First-principles data

amorphous In-Ga mixed oxide with a molar In-to-Ga ratio of 2:1, O atom (bonded to 3 In and 1 Ga at 1.93 to 2.36 Å), defect-free, quenched sample 5
functional: r2SCAN meta-GGA
remark: such values missed their lab check; a learned potential made the glass
C_Q (e²qQ/h) of ¹⁷O: -3.14 MHz
electric field gradient asymmetry parameter: 0.66